DFT results

the reaction SiCl3I* → SiCl3* + I* on Si-terminated hexagonal MoSi2(10-11) was studied in r²SCAN+rVV10//rev-vdW-DF2 (remark: the same calculation in rev-vdW-DF2 missed its lab check), where its barrier height from the adsorbed reactant to the transition state equals 0.42 eV and its TS energy vs. gas-phase reactant equals -0.13 eV.